As2Ba6NPd (P2_1/c) / r2SCAN+rVV10 / states at the Fermi level: 0.082 per eV per atom
europium(II) tetraborate (Pmn2_1) / HSE06 / theoretical band gap: 4.83 eV
Ag4Au2Sr (Cmmm) / r²SCAN / unscreened plasma energy of free electrons: 5.70 eV / least unscreened plasma energy over polarisations: 5.25 eV / lowest plasmon: 7.43 eV / plasmonic quality −ε1/ε2 at 633 nm: 0.98 / sunlight absorbed by an opaque piece: 28 % / daylight through a 10 nm film: 40 %
Cu6MgS6 (R-3m) / r²SCAN / colour CIELAB (L*): 49 / colour CIELAB (a*): -3 / colour CIELAB (b*): -8 / colour CIELAB (C*): 9
NaTlMg2Cl8 (P2/m) / r²SCAN / formation energy: -1.69 eV/atom
Cu5Ni6Zn (Immm) / r²SCAN / resistivity times mean free path along worst axis: 8.38 ×10⁻¹⁶ Ω m² / spin polarisation of current: 21 %
HoPS4 (I41/acd) / r²SCAN / mean Bader basin volume (Ho): 15.7 Å³ / mean Bader basin volume (P): 9.8 Å³ / mean Bader basin volume (S): 27.6 Å³
LaMg2Si2 (I4/mmm) / r²SCAN / states at the Fermi level: 0.42 per eV per atom
Sc2Rh (I4/mcm) / r²SCAN / site moments (Sc): 0.08 μB
Ca2Ir2Ga (C2/c) / r²SCAN / interband ε2 (0.5 eV): 31 / interband ε2 (0.75 eV): 27 / interband ε2 (1 eV): 22 / interband ε2 (1.25 eV): 19 / interband ε2 (1.5 eV): 18 / interband ε2 (2 eV): 15
C5H4LiNO3S (P-1) / r2SCAN+SOC / valence spin splitting: 0.00 meV / valence spin splitting coefficient α: 0.00 eV Å / conduction spin splitting: 0.00 meV / conduction spin splitting coefficient α: 0.00 eV Å
Nd3O7Ta (Cmcm) / r2SCAN shifted to the HSE06 gap / refractive index at 589 nm (along a): 2.10 / refractive index at 589 nm (along b): 2.09 / refractive index at 589 nm (along c): 2.07
Ca4In2Sn5 (P2/m) / r²SCAN / colour CIELAB (L*): 87 / colour CIELAB (a*): 0.00 / colour CIELAB (b*): 4 / colour CIELAB (C*): 4
Ba4PtAg3 (Pmm2) / r²SCAN / interband ε2 (3 eV): 6.8 / interband ε2 (5 eV): 3.2
orthorhombic lanthanum titanium trioxide (Pnma) / r2SCAN+U / largest spin moment within a sphere: 0.65 μB / mean spin splitting in the top 1 eV of filled states: 0.008 eV / mean spin splitting in the bottom 1 eV of empty states: 0.009 eV / best other order less best altermagnet: 2.3 meV per magnetic atom; vs expt.: ordered moment = 0.45 μB (orthorhombic distorted perovskite, for Ti)
Zr4AgAuN2 (Amm2) / r²SCAN / colour CIELAB (L*): 79 / colour CIELAB (a*): -1 / colour CIELAB (b*): 9 / colour CIELAB (C*): 9
Zr2Rh2Ga3 (C2/m) / r²SCAN / elastic constant (C11): 214 GPa / elastic constant (C12): 112 GPa / elastic constant (C13): 109 GPa / elastic constant (C22): 259 GPa / elastic constant (C23): 122 GPa / elastic constant (C33): 227 GPa
Au4Cu2InZn (R-3m) / r²SCAN / interband ε2 (3 eV): 11 / interband ε2 (5 eV): 5.3
Ag2Al7La2Y (R-3m) / r²SCAN / interband ε2 (0.5 eV): 45 / interband ε2 (0.75 eV): 39 / interband ε2 (1 eV): 36 / interband ε2 (1.25 eV): 38 / interband ε2 (1.5 eV): 32 / interband ε2 (2 eV): 33
Ca3Ni8Pt (R-3m) / r²SCAN / states at the Fermi level: 0.64 per eV per atom
Al9Pd2Sr (I4_1/amd) / r²SCAN / colour CIELAB (L*): 86 / colour CIELAB (a*): 0.00 / colour CIELAB (b*): 1 / colour CIELAB (C*): 1
B2GaInNb4 (P-6m2) / r²SCAN / absorption of a small sphere in water (400 to 700 nm): 9.8 μm²/μm³ / absorption of a small sphere in water (700 to 1350 nm): 5.3 μm²/μm³
Al3AuIrNiZr3 (P-6) / r²SCAN / resistivity times mean free path along worst axis: 409 ×10⁻¹⁶ Ω m²
NiRuSn4 (I4/mcm) / r²SCAN / electrons per atom (filled shells, Sn 5p): 2.6 / band centre from the Fermi level (filled shells, Sn 5p): -3.77 eV
AuHgKSe2 (P2/c) / r2SCAN+rVV10 / electron mass (at 2° from [101]): 0.29 m_e / electron mass (at 3° from [10−1]): 0.59 m_e / electron mass (along b): 1.7 m_e
Au2Ca5Zn (I4/mcm) / r²SCAN / interband ε2 (0.5 eV): 83 / interband ε2 (0.75 eV): 45 / interband ε2 (1 eV): 35 / interband ε2 (1.25 eV): 27 / interband ε2 (1.5 eV): 16 / interband ε2 (2 eV): 9.8
Co4InO8 (Cm) / HSE06 / theoretical least direct gap: 2.04 eV
CuHfPSi (P4/nmm) / r²SCAN / states at Fermi level with spin-orbit coupling: 0.14 per eV per atom / cohesive energy with spin-orbit coupling: 5.19 eV/atom
C18H16N14O2Zn (P-1) / r2SCAN+rVV10 / elastic constant (C44): 30.3 GPa / elastic constant (C55): 9.0 GPa / elastic constant (C66): 8.5 GPa / elastic constant (C14): 4.3 GPa / elastic constant (C15): 0.8 GPa / elastic constant (C16): -1.3 GPa
C20H14N4O4 (P-1) / r2SCAN+rVV10 / gap slope with pressure: -57.8 meV/GPa / theoretical gap slope with log volume: 0.71 eV / theoretical least direct gap slope with log volume: 0.53 eV / hydrostatic bulk modulus: 12.3 GPa
Ta2BAs (P63/mmc) / r²SCAN / plasma frequency: 2.96 eV / rms Fermi velocity: 4.87 ×10⁵ m/s / resistivity times mean free path: 29.7 ×10⁻¹⁶ Ω m² / lowest plasma frequency: 2.80 eV / highest plasma frequency: 3.27 eV / resistivity times mean free path along best axis: 29.6 ×10⁻¹⁶ Ω m²
FGeLaRu (P4/nmm) / r²SCAN / absorption of a small sphere in water (400 to 700 nm): 15 μm²/μm³ / absorption of a small sphere in water (700 to 1350 nm): 6.3 μm²/μm³